With PBEsol, we obtain for a neutral O interstitial (O_i) in monoclinic ZnSiO3 (zinc metasilicate) [C2/m] (calculated in a cell of 30 atoms) a largest shift of a host atom of 0.474 Å.